Computed values

When an O atom (neighbours Ga at 1.83 Å (which has 4 O), Zn at 1.86 Å (3 O), Ga at 1.92 Å (3 O); 2.27 Å from the defect) at an O vacancy (charge 0; the missing O was bonded to 1 In, 1 Ga and 1 Zn; nearest metals Ga at 1.5 Å, In at 1.9 Å, Zn at 2.2 Å, Ga at 3.3 Å and Ga at 3.4 Å) in amorphous InGaZnO4 of low density (4.75 g/cm³) is calculated with HSE06 ΔSCF on r²SCAN geometries (remark: not checked against measurements; a learned potential made the glass), the O 1s core-level binding energy shift relative to the O average in the defect-free film is 0.17 eV. We ran HSE06 ΔSCF on r²SCAN geometries on an O atom (neighbours Ga at 1.87 Å (which has 4 O), Zn at 2.00 Å (5 O), Zn at 2.00 Å (3 O), Ga at 2.33 Å (5 O); H at 2.22 Å; 2.22 Å from the defect) at an O vacancy holding one H (charge -1; as H on metal; the missing O was bonded to 2 Ga and 1 Zn; nearest metals Ga at 1.3 Å, Ga at 2.0 Å, Zn at 2.1 Å, Ga at 3.1 Å and Ga at 3.3 Å) in amorphous Ga-Zn oxide (Ga:Zn = 2:1) (remark: not checked against measurements; a learned potential made the glass; metals trap two of the electrons, and in HSE06 such forms are almost never as stable as charge +1; without the cell's charged background, about 0.2 eV higher per unit of positive charge) and found that its O 1s core-level binding energy shift relative to the O average in the defect-free film is -0.43 eV. When a hafnium substitutional on silicon (Hf_Si) in quartz (silicon(IV) oxide) (space group No. 154) (charge 0, atom: O with 2 Si at 1.62 to 1.63 Å, 3.4 Å from the defect) is calculated with PBEsol ΔSCF on r²SCAN geometries (remark: such values missed their lab check), the O 1s BE shift vs. pristine crystal is 0.08 eV.